Calculations on the reaction O-H* + Ta(NMe2)5 → O-Ta(NMe2)4* + HNMe2 (first ligand exchange) on amorphous SiO2 with 4.1 OH per nm² (1.45 nm² cell) with r2SCAN+rVV10 (remark: not checked against measurements; one patch of a glass that a learned potential made) yield a reactant adsorption energy (negative if bound) of -1.27 eV, a reaction energy from separated reactants to separated products of -1.47 eV, a final-state energy with the by-product desorbed, referenced to the isolated reactants (best site found) of -1.95 eV, a ΔE_rxn from separated reactants to products still adsorbed on the surface of -1.96 eV and a volatile by-product desorption energy of 0.49 eV.